{"compound": "HfZrN2", "space_group": "P-6m2", "system": "on the lattice of HfTiN2", "method": "PBEsol", "density of states at the Fermi level [states/eV per atom]": 0.239}